DFT results

Within r2SCAN+rVV10, CuGaP (F-43m) is found to have a theoretical VBM–CBM gap of 0.00 eV.